Q: What does vdW-DF-cx give for MoO6Si2 in #15 (remark: doubtful: it includes the strain energy of another functional's geometry)?
A: The formation energy is -2.39 eV/atom.